Formula	Symmetry	Method	Theoretical widest gap near the Fermi level [eV]	Theoretical gap between filled and empty levels [eV]
BeTeO4	#82	mBJ	5.311	5.311